{"compound": "N replacing O near the interface of a SiO₂ overlayer on Si₃N₄", "system": "0.3 Å from interface 2 in a-Si₃N₄, coordinated by 2 Si", "method": "HISS", "remark": "one site in one model; the glass itself may hold the carrier; the same calculation in HSE06 missed its lab check", "(+1/0) charge transition level above the VBM of amorphous Si₃N₄ [eV]": 0.73}